DFT results

Q: What does HSE06-D3//r2SCAN+rVV10 give for CO adsorbed on chlorinated rutile TiO2(110), with 2.6 terminal Cl and 2.6 bridging Cl per nm² (coverage 0.87 per nm², intact) (remark: not checked against measurements; depends on the slab's thickness)?
A: The adsorption energy (negative if bound) is -0.60 eV.

Q: What does RPBE-D3//r2SCAN+rVV10 give for HfCl4 adsorbed on zinc-blende ZnS(110), with one H2S for each top Zn, a third of them split into SH and H (coverage 0.82 per nm², intact) (remark: not checked against measurements; at best metastable, as a reacted form is lower in r2SCAN+rVV10)?
A: The adsorption energy (negative if bound) is -0.75 eV.

Q: What does RPA@PBEsol//r2SCAN+rVV10 give for PH3 adsorbed on fluorinated α-Al2O3(0001), with 15.3 bridging F per nm² (coverage 0.73 per nm², intact) (remark: not checked against measurements)?
A: The adsorption energy (negative if bound) is -0.09 eV.

Q: What does rev-vdW-DF2//r2SCAN+rVV10 give for EtSH adsorbed on bare monoclinic WO3(001) (0.92 intact molecules per nm²) (remark: not checked against measurements)?
A: The adsorption energy (negative if bound) is -0.97 eV.